rev-vdW-DF2 predicts that the reaction Ir(EtCp)(cod)* → Ir(cyclo[C(CHCH3)CHCHCHCH])(cod)* + H* on Ir(111) precovered with 3.7 CO per nm² (1.61 nm² cell, cod: 1,5-cyclooctadiene) has a d_TS(C-H), breaking bond of 1.45 Å, a magnitude of the imaginary frequency at the transition state in the rigid-slab approximation of 765 cm⁻¹, a total net Bader charge of the adsorbed species in the TS geometry of 0.40 e and a zero-point vibrational energy correction to the forward reaction barrier of -0.10 eV.

r2SCAN ΔSCF gives C_O-La_Hf in ordered Hf0.5Zr0.5O2 (space group Pc, no. 7) (polar orthorhombic phase, Hf and Zr in alternate (001) planes, charge +1, on the O site with 2 Hf at 2.12 to 2.24 Å and 2 Zr at 2.15 to 2.26 Å, atom: Zr with 6 O at 2.04 to 2.22 Å and 1 C at 2.36 Å, 2.4 Å from the defect) (remark: such values missed their lab check, which had only other elements) a Zr 3d XPS chemical shift relative to the defect-free host of -0.49 eV, a Zr 3d initial-state CLS vs. defect-free bulk of -0.23 eV and a final-state relaxation contribution to the Zr 3d BE shift from the perfect-lattice value of -0.26 eV.

PBEsol on HSE06 geometries gives the Ni_Sn defect in rutile tin dioxide (space group P42/mnm, no. 136) (charge +1, spin 1/2, about C2v symmetry, nucleus: O with 1 Ni at 1.93 Å and 2 Sn at 2.30 Å, with the most spin) a ¹⁷O Fermi contact term of -17.3 MHz, an anisotropic ¹⁷O hyperfine coupling constant b (A∥ = a + 2b) of -59.2 MHz, an oxygen-17 quadrupole coupling constant (QCC) of 0.43 MHz and a spin-up minus spin-down electron count in the atom's Voronoi cell of 0.424 electrons.

r2SCAN+rVV10 gives a Co atom (in C12H10Co2O6; bonded to 5 C and Co, and to O of the surface) of reacted dicobalt hexacarbonyl tert-butylacetylene (rearranged) on HfO2(-111) (monoclinic, clean surface) (coverage = 0.76/nm2) (remark: other products may be lower) a minimum bond distance r_min(Co–C) of 1.75 Å, a largest bond length d(Co–C) of 2.24 Å, a r(Co-Co) of 2.44 Å, a bond length between adsorbate Co and surface O of 1.99 Å and a height h above the top non-H atom of the adsorbate-free slab of 2.0 Å.

r2SCAN+rVV10 predicts that an α-In2Se3-type monolayer of Al2Se3 (relaxed from a polar start, fourfold metal below and sixfold above) (remark: not checked against measurements) has a VBM energy at 0.22 of the Γ→M path referenced to the vacuum level above of -6.856 eV and a CBM at M vs. vacuum (top surface) of -4.840 eV.

RPBE ΔSCF on r2SCAN+rVV10 geometries predicts that a Cl atom (in ClOW; bonded to W, and to W of the surface) of reacted WOCl4 (split into ClOW (on W) and 3 × Cl (on W)) on bare (110)-oriented tungsten surface (coverage = 0.88/nm2) (remark: its lab check passed, but had no case like this; other products may be lower) has a Cl 2p3/2 binding energy (referenced to the Fermi level, calibrated to one measured line) of 199.04 eV.

r²SCAN gives the (100) iridium monosilicide surface (space group Pnma, no. 62) (MnP structure type, b < a < c setting, 16.6 Å thick slab, 1×1 relaxation cell, cut across an interplanar spacing of 0.76 Å, both faces Si-terminated, for the Ir atom 0.82 Å beneath the outermost atom) an out-of-plane displacement Δz from the bulk site (positive outward) of -0.02 Å, an in-plane displacement from the bulk position of 0.11 Å, a net Bader charge of -1.33 e and a d_min(Ir-Si) of 2.354 Å.

ωB97M-V/SMD//B3LYP-D4 gives the third intermediate in the aqueous cleavage of the Sn-O bond of Sn(CH3)(OH)2-OSn(OH)2CH3 (a cluster model of a tin-oxo resist) by HF2⁻ with NH4⁺ (3 further explicit waters, etchant at 1 mol/L, its parts already together, a path on which the metal first binds the new group; at this point: with the bond whole and a new group other than water on the metal) a Wiberg bond index of the Sn–O bond to the leaving group of 0.38.

HSE06 on r2SCAN geometries gives GaAlAs2 (P-4m2) with Zn on 6.25% of the Ga sites (6.8×10²⁰ cm⁻³) (ordered alloy, periodic array of neutral dopants, at the undoped r2SCAN lattice, no spin-orbit coupling) (remark: this method missed its lab check) a band-filling shift of the absorption edge for as many holes in the rigid bands of the dopant-free host of 0.254 eV, a m_opt (pristine host, rigid-band model, equal hole density) of 0.470 mₑ and an unscreened plasma energy E_p for an equal density of holes in the frozen band structure of the undoped crystal of 1.42 eV.

PBEsol on r2SCAN geometries predicts that the Nb_Ni defect in Ni2Al3 (space group P-3m1, no. 164) (Δμ_i ≤ 0 and vacancy E_f ≥ 0 as the only bounds on the rich limits, no limits from other compounds) (remark: not checked against measurements; may not be converged with the cell's size) has a solution energy of Nb under Ni-rich conditions, relative to bulk Nb of 3.84 eV and a solution energy of Nb under Al-rich conditions, relative to bulk Nb of 2.29 eV.

rev-vdW-DF2 predicts that an ordered monolayer of the phosphonic acid C10H6F17O3P (R-PO(OH)2 → RPO3H* + ½ H2, R = 1H,1H,2H,2H-perfluorodecyl) on bare (0001)-oriented titanium surface (grafting density 2.25 molecules/nm², 1 per simulation cell) (remark: not checked against measurements; r2SCAN+rVV10's magnetism here may be an artefact) has a work function of the unfunctionalized surface of 4.57 eV.

RPBE on r2SCAN geometries predicts that Hf at an Ru site in a-Ru50Ti50 (site average) (remark: not checked against measurements; a learned potential made the glass; only 2 sites gave a value; sites were chosen for an easy hop of the host's atom) has an E_b(solute–V_Ru), neighbouring pair, positive for attraction of -0.21 eV.

HSE06 (partly with r2SCAN force constants) + T-matrix and Boltzmann transport gives the Mo_In defect in indium arsenide (q = +1, 2 unpaired spins, without phonon-carrier scattering) (remark: the same calculation in r2SCAN missed its lab check on dopants that give free carriers; the defect's scattering is probably a little low; leaves out scattering by the defect's spin or reorientation) a phonon thermal conductivity at 300 K and a defect density of 1 × 10¹⁷ cm⁻³ of 27.2 W/(m·K), a κ_L at 300 K with 1 × 10¹⁸ defects/cm³ of 27.2 W/(m·K), a phonon contribution to the thermal conductivity at 300 K with 1 × 10¹⁹ defects per cm³ of 26.2 W/(m·K), a lattice thermal conductivity at 300 K for a defect concentration of 1 × 10²⁰ cm⁻³ of 20.7 W/(m·K) and a κ_lat(300 K) at a defect concentration of 1×10²¹ cm⁻³ of 10.8 W/(m·K).

rev-vdW-DF2 gives the band of the antisymmetric N-H stretch of NH2 bonded to Si (4 modes per cell) on Si(100)-(2×1), with one NH2 and one H on each dimer, and every NH2 on the same side of the row (1.2 nm² cell) (remark: not checked against measurements) an IR intensity per cell with the field normal to the surface of 3.4 km/mol.

r2SCAN+rVV10 on rescaled r2SCAN geometries predicts that Br bound to the Ru vacancy in ruthenium monosilicide (space group Pm-3m, no. 221) (Br with 8 Si and 4 Ru neighbors, incl. vacancy formation, μ_Br from HBr with H2 released, μ_Ru from pure Ru) (remark: not checked against measurements) has an E_sol (no ZPE) of 8.31 eV and a solution energy with zero-point vibrational energy (ZPVE) evaluated at the r2SCAN level of 8.31 eV.

rev-vdW-DF2 predicts that the band of the in-plane vibration of H bonded to three Mo (mixed with the up-and-down vibration of H bonded to three Mo; the 3rd highest in wavenumber of 3 such; 2 modes per cell) at the reacting site after the step SiH3* → SiH2* + H* (earlier: SiH4 dissociates at its bond to H) on bare Mo(110) (1.1 nm² cell) (remark: not checked against measurements; the product may have lower forms) has an IR intensity per cell with the field normal to the surface of 0.2 km/mol.